- TlPb2Se6 (I4/mcm), (001) surface: r2SCAN+rVV10 work function 4.37 eV
- GaSbO4 (I41md, tetragonal): hybrid DFT (HSE06) calculated least direct gap 2.91 eV
- LiClO3 (C2/m, monoclinic): r2SCAN+rVV10 volume 13.9 Å³/atom
- LaBi2O4I (P4/mmm): r2SCAN+D4 net magnetic moment 0.00 μB/atom
- tetragonal Na3SbS4 (P-421c, tetragonal): DFT (r2SCAN) density 2.84 g/cm³, energy above competing phases -15 meV/atom, cohesive energy 3.14 eV/atom
- copper Σ5(210) tilt boundary with boron and molybdenum impurities: DFT-PBE boundary energy -0.856 J/m², work of separation 2.93 J/m², segregation energy of the least bound solute -1.93 eV, boundary expansion 0.919 Å
- (101) ZrMoRu2P2 surface (P21/m, monoclinic): PET-MAD adsorption energy of whole N2 by a learned potential, which relaxed the structures -1.07 eV
- FeSi2 (Cmcm, orthorhombic): DFT (r2SCAN) density 4.88 g/cm³, energy above competing phases 175 meV/atom, cohesive energy 4.78 eV/atom, states at Fermi level 0.32 per eV per atom; vs measured: FeSi2 (Cmce): density = 4.94 g/cm³ (298 K, X-ray density)
- YCuSe2 (P3m1, trigonal): DFT (r2SCAN) density 5.58 g/cm³, energy above competing phases 12 meV/atom, cohesive energy 4.69 eV/atom; vs measured: YCuSe2 (trigonal, P-3): density = 5.57 g/cm³ (X-ray)
- ordered Hf0.5Zr0.5O (P31m, trigonal): DFT (r2SCAN) shear modulus 133 GPa, Young's modulus 331 GPa
- wolframite-type MgMoO4: r2SCAN+rVV10 net magnetic moment 0.00 μB/atom
- GdIBrCl (Cmc21, orthorhombic): r2SCAN+rVV10 (remark: the magnetic order is undecided) largest atomic moment 6.99 μB, magnetisation 0.68 T, lead of parallel spins over the best other order 0.0 meV per magnetic atom
- PtAg2 (P-3m1, trigonal): DFT (r2SCAN) volume 16.3 Å³/atom
- Y4CuSe3 (I4/mmm, tetragonal): r2SCAN+rVV10 volume 23.6 Å³/atom
- Ca2Zr3N4 (R-3m, rhombohedral): DFT (r2SCAN) formation energy -1.61 eV/atom
- BiCdO2Cl (P21/m): DFT (r2SCAN) electronic permittivity by r2SCAN 4.46
- (010) BaAc2Pd2Pt surface (Cmcm, orthorhombic): RPBE adsorption energy of O by RPBE -0.66 eV
- (10-17) Ag2HfBr6 surface (R-3, rhombohedral): r2SCAN+D4 surface energy 0.13 J/m2
- silicon (111) surface strained by −1% with hydrogen on two-thirds of its sites and antimony on the rest: our DFT code (LDA) (remark: counted from the hydrogen-terminated face) added surface stress -0.465 N/m
- Rb2Li4O3 (I4/mmm, tetragonal): hybrid DFT (HSE06) calculated band gap 3.11 eV
- NaSrErF6 (P3, trigonal): DFT (r2SCAN) volume 12.8 Å³/atom
- CdCl2 (P-3m1): G0W0 from r2SCAN calculated band gap by G0W0 5.97 eV; vs measured: CdCl2 (phase not stated): band gap = 6.7 eV (35 K, approximate, onset of interband transition above exciton peak, reflectance)
- ordered Ga0.25Al0.75Sb (I-42m, tetragonal): r2SCAN+D4 net magnetic moment 0.00 μB/atom
- (0001) hcp Cd surface: DFT (r2SCAN) work function 3.91 eV; vs measured: Cd (P63/mmc): work function = 4.1 eV (average value)
- (001) Os2AuAl3 surface (P4/mmm, tetragonal): DFT (r2SCAN) (remark: on the Al side of (001), nearest to Al) barrier to splitting gaseous H2 in r2SCAN 0.64 eV, transition-state energy for splitting H2 in r2SCAN 0.64 eV
- CsAcMo2O8 (I-4): DFT (r2SCAN) net magnetic moment 0.00 μB/atom
- GeW6Mo12Se36 (P-3m1, trigonal): r2SCAN+rVV10 density 7.38 g/cm³, energy above competing phases 62 meV/atom, cohesive energy 4.70 eV/atom, states at Fermi level 0.17 per eV per atom
- silicon doped with 10^18 indium atoms/cm³ and 10^19.8 antimony atoms/cm³ at a growth temperature of 900 °C: VASP (PBEsol) (remark: in holes, at the solubility limit) log10 of the doping limit per cm³ 12.08
- TmPdGe (Imm2): DFT (r2SCAN) volume 18.7 Å³/atom
- TiC/HfO2/SiO2 heterostructure (t_HfO2 = 2.8 nm, t_SiO2 = 0.4 nm) whose cap, oxygen and contact planes respectively contain 3 Ta, 3 vacant site(s) and 4 vacant site(s): PBEsol rigid separation work of separation 10.5 J/m²
- Lu2Ru (I4/mcm), no spin: DFT-PBE formation energy -0.38 eV/atom
- ThSn3N (R-3m, rhombohedral): DFT-PBE formation energy -0.60 eV/atom